Calculated properties

Task: estimate the GFN1-xTB (tight binding) result for titanium dioxide (TiO2) in No. 62 (sheared by +0.75% between the [100] and [001] axes) (remark: doubtful: it relaxed to a cell whose proportions differ from the given one's by over 8%).
Answer: E_strained − E_unstrained 0.042 meV per atom and tangential stress 0.115 GPa